Calculated properties

(001) RbSnBi surface [Pnma] by r2SCAN meta-GGA → ionization energy 3.6 eV
(100) Ba2HfTiO6 surface [Fm-3m] by r2SCAN meta-GGA → ionization energy 4.0 eV